Crystal, Symmetry, Case, Functional, Remark, Result, measured
LiO3, Imm2, -, HISS, -, DOS within ~0.2 eV of EF 0.131 states/eV per atom, -
B₂Si₂Ge₂AsP, P4̄, -, DFT (r2SCAN), -, average volume per atom 16.5 Å³/atom, -
VTaCSi, P-3m1, "neutral Ta vacancy, 32-atom cell, from the pure elements", MS0, doubtful: it includes the strain energy of another functional's geometry, ΔEf 2.62 eV, -
Ti₃Rh₂Pt₂, C2/m, "aluminum at the platinum position, 1/8 substitution", BEEF-vdW, -, DOS within ~0.4 eV of EF 0.916 states/eV per atom, -
VP₂O₇, P1, "neutral vanadium antisite on the phosphorus site, supercell size: 40 atoms", RS-DDH, -, calculated max. energy gap near EF 4.775 eV; calculated E_gap (HOMO-LUMO) 4.775 eV; total magnetic moment per cell 4 Bohr magnetons; highest spin magnetic moment among all atomic sites 0.786 Bohr magnetons, -
Ca₂CuO₃, Immm, -, DFT-PBEsol, -, DOS within ~0.2 eV of EF 0.116 states/eV per atom, -
Ti₂PtNiAl₂, P6̄m2, -, r2SCAN+rVV10, -, average volume per atom 14.5 Å³/atom, -
AuPS2, -, "neutral P vacancy in a sheet, 32-atom cell, from the pure elements", DFT (LDA), doubtful: it includes the strain energy of another functional's geometry, ΔEf 1.01 eV, -
Au8In2Ge, Immm, -, PET-MAD-S 1.6 (machine-learned potential), -, average volume per atom 19.1 Å³/atom, -
Hf₂ZrTiSe₈, P2, "2D slab, 1 monolayer", r2SCAN+D3(BJ), -, energy of cleavage 0.35 J/m2, -
CeFe₂Ge₂, I4/mmm, -, SCAN+rVV10, -, calculated VBM–CBM gap 0.00 eV, "band gap = 0 eV (ThCr2Si2 type, a metal, no gap)"
HfTiTa₂Ge₂, I4mm, -, DFT (r2SCAN), -, DOS within ~0.4 eV of EF 0.494 states/eV per atom; G_Hill 65.13 GPa; Young's modulus (Voigt–Reuss–Hill average) 172.2 GPa; single-crystal elastic constant C11 205.6 GPa; single-crystal elastic constant C12 174.9 GPa; single-crystal elastic constant C13 92.27 GPa, -